Simulation summary

Formula, Symmetry, System, Method, Result
(101)-oriented tetragonal AgAlCd2O4 surface, "I-42m, tetragonal", "outermost layer half a plane of Ag, subsurface O", r2SCAN, outer atoms move out from slab middle (Ag) -0.63 Å
CaZrTeO6, P-31c, "(10-12) surface, ending in O over O, O and O", r2SCAN, outer atoms move out from slab middle (O) -0.05 Å
(102)-oriented tetragonal Ca5InZn2 surface, "I4/mcm, tetragonal", "outermost layer CaZn, subsurface Ca", r2SCAN, outer atoms move out from slab middle (Zn) -0.21 Å; outer atoms move out from slab middle (Ca) -0.04 Å
(010)-oriented monoclinic Cu2Mg3Sr2 surface, "C2/m, monoclinic", "outermost layer Cu2Mg3Sr2, subsurface Cu2Mg3Sr2", r2SCAN, outer atoms move out from slab middle (Sr) 0.16 Å; outer atoms move out from slab middle (Cu) -0.34 Å
(011)-oriented orthorhombic BKLi2O3 surface, "Pnma, orthorhombic", "outermost layer Li, subsurface K", r2SCAN, outer atoms move out from slab middle (Li) -0.47 Å
(110)-oriented monoclinic vanadium tetraphosphide surface, "C2/c, monoclinic", "outermost layer half a plane of P, subsurface P", r2SCAN, outer atoms move out from slab middle (P) -0.64 Å
(10-10)-oriented hexagonal As2Sc3Te surface, "P6_3/mmc, hexagonal", "outermost layer 0.5 Te (out of ScTe), subsurface Sc (out of ScAs), As (out of ScAs), ScTe0.5 (out of ScTe) and ScAs", r2SCAN, outer atoms move out from slab middle (Te) 0.05 Å
(10-12)-oriented hexagonal zirconium surface, "P6_3/mmc, hexagonal", "outermost layer Zr, subsurface 2 Zr", r2SCAN, outer atoms move out from slab middle (Zr) -0.15 Å
(100)-oriented tetragonal K2CaZr(C2O4)4·8H2O surface, "I-4, tetragonal", "outermost layer O, subsurface O (out of 3 O), C, half a plane of H, C, 2 O (out of 3 O), O, 2 H, 2 O and O", r2SCAN+rVV10, outer atoms move out from slab middle (O) -0.95 Å
(001)-oriented monoclinic Ca2GaMoO6 surface, "P2_1/c, monoclinic", "outermost layer half a plane of Ca2O2, subsurface 2 O", r2SCAN+U, outer atoms move out from slab middle (Ca) -0.32 Å; outer atoms move out from slab middle (O) -0.08 Å
(010)-oriented orthorhombic praseodymium metaphosphate surface, "C222_1, orthorhombic", "outermost layer 2 O, subsurface 2 P", r2SCAN, outer atoms move out from slab middle (O) 0.04 Å
(10-110)-oriented rhombohedral C5CrTi4 surface, "R-3m, rhombohedral", "outermost layer C5CrTi4, subsurface C5CrTi4", r2SCAN, outer atoms move out from slab middle (Ti) -0.06 Å; outer atoms move out from slab middle (Cr) -0.27 Å